First-principles data

Q: What does r2SCAN+rVV10 give for baddeleyite-type (P21/c) HfO2 with Ca substituting 3.12% of the cations, dopant-compensating vacancies on 1.56% of the O sites and additional uncompensated vacancies on 1.56% of the O sites (cell and ions relaxed to zero stress, single Hf31CaO62 SQS cell)?
A: The average Born effective charge of Ca is 2.64 e, the average Born effective charge of Hf is 5.05 e and the average Born effective charge of O is -2.57 e.